Simulation summary

Q: What does GFN1-xTB (tight binding) give for trigonal SiBi4Te7 [P-3m1]?
A: The shear modulus (Hill average) is 11.86 GPa, the Young's modulus (Hill average) is 33.52 GPa, the elastic constant C11 is 76.86 GPa, the elastic constant C12 is 52.95 GPa, the elastic constant C13 is 60.40 GPa and the elastic constant C33 is 83.55 GPa.

Task: estimate the SevenNet-l3i5 (machine-learned potential) result for monoclinic PbSn2HgTe4 [P2/m].
Answer: shear modulus (Hill average) 18.44 GPa, Young's modulus (Hill average) 47.69 GPa and Poisson's ratio (Hill average) 0.293

Task: estimate the GGA-PBEsol result for cubic ordered NaCdAs0.75P0.25 [P-43m].
Answer: shear modulus (Hill average) 26.57 GPa, Young's modulus (Hill average) 66.94 GPa, highest zone-centre vibration of the computed cell 254.2 cm⁻¹, energy of mixing from NaCdAs and NaCdP in the F-43m structure 2.210 meV/atom, Poisson's ratio (Hill average) 0.260 and longitudinal speed of sound in a polycrystal 4.087 km/s

Q: What does r²SCAN give for trigonal Cd2HgZn3Te6 [P31m]?
A: The shear modulus (Hill average) is 18.17 GPa, the Young's modulus (Hill average) is 47.88 GPa, the highest zone-centre vibration of the computed cell is 170.7 cm⁻¹, the Poisson's ratio (Hill average) is 0.318, the longitudinal speed of sound in a polycrystal is 3.348 km/s and the transverse speed of sound in a polycrystal is 1.731 km/s.

Q: What does PET-MAD-S 1.6 (machine-learned potential) give for monoclinic Ba2CPNBr2 [Cm] (remark: doubtful: it relaxed to a cell whose proportions differ from the given one's by over 8%)?
A: The shear modulus (Hill average) is 5.87 GPa, the Young's modulus (Hill average) is 16.37 GPa, the highest zone-centre vibration of the computed cell is 1892 cm⁻¹, the energy of mixing from Ba2CN2Br2 and Ba2CP2Br2 in the C2/m structure is 3.302 meV/atom, the Poisson's ratio (Hill average) is 0.394 and the longitudinal speed of sound in a polycrystal is 2.985 km/s.

Q: What does GFN1-xTB (tight binding) give for WZ indium monophosphide?
A: The shear modulus (Hill average) is 24.76 GPa, the Young's modulus (Hill average) is 66.22 GPa, the elastic constant C11 is 101.7 GPa, the elastic constant C12 is 53.85 GPa, the elastic constant C13 is 43.28 GPa and the elastic constant C33 is 126.9 GPa.
Experimentally, InP (F-43m) has a shear modulus of 33 GPa and a Young's modulus of 89 GPa.

Task: estimate the MACE-MPA-0 (machine-learned potential) result for tetragonal Ac4Cu4O4SeS3 [I4mm].
Answer: shear modulus (Hill average) 33.91 GPa, Young's modulus (Hill average) 87.59 GPa, highest zone-centre vibration of the computed cell 474.4 cm⁻¹, energy of mixing from AcCuOS and AcCuOSe in the P4/nmm structure -1.779 meV/atom, Poisson's ratio (Hill average) 0.292 and longitudinal speed of sound in a polycrystal 3.887 km/s

Q: What does SevenNet-0 (machine-learned potential) give for tetragonal Nb5Ir4Pd [P4/mmm]?
A: The shear modulus (Hill average) is 45.95 GPa, the Young's modulus (Hill average) is 129.3 GPa, the elastic constant C11 is 259.6 GPa, the elastic constant C12 is 194.4 GPa, the elastic constant C13 is 220.7 GPa and the elastic constant C33 is 337.1 GPa.

Task: estimate the PET-OMat-S (machine-learned potential) result for tetragonal Ta4CoIr5Al6 [I-42m].
Answer: shear modulus (Hill average) 60.01 GPa, Young's modulus (Hill average) 162.9 GPa, highest zone-centre vibration of the computed cell 368.9 cm⁻¹, energy of mixing from Ta2Co3Al3 and Ta2Ir3Al3 in the P-4m2 structure -0.141 meV/atom, Poisson's ratio (Hill average) 0.357 and longitudinal speed of sound in a polycrystal 4.562 km/s

Task: estimate the HSE result for rhombohedral Rb2KCu3AsP [R3m].
Answer: shear modulus (Hill average) 7.74 GPa, Young's modulus (Hill average) 20.83 GPa, energy of mixing from Rb2KCu3As2 and Rb2KCu3P2 in the R-3m structure 0.090 meV/atom, Poisson's ratio (Hill average) 0.346, longitudinal speed of sound in a polycrystal 2.881 km/s and transverse speed of sound in a polycrystal 1.399 km/s

Task: estimate the PET-OMAD-S (machine-learned potential) result for tetragonal TiNb4Ge3 [I4/mcm].
Answer: shear modulus (Hill average) 88.42 GPa, Young's modulus (Hill average) 225.0 GPa, elastic constant C11 308.1 GPa, elastic constant C12 115.7 GPa, elastic constant C13 92.49 GPa and elastic constant C33 269.8 GPa

Task: estimate the PET-OMAD-S (machine-learned potential) result for rhombohedral RbNbCl6 [R-3].
Answer: shear modulus (Hill average) 4.49 GPa, Young's modulus (Hill average) 11.51 GPa, elastic constant C11 12.21 GPa, elastic constant C12 5.27 GPa, elastic constant C13 5.95 GPa and elastic constant C33 24.72 GPa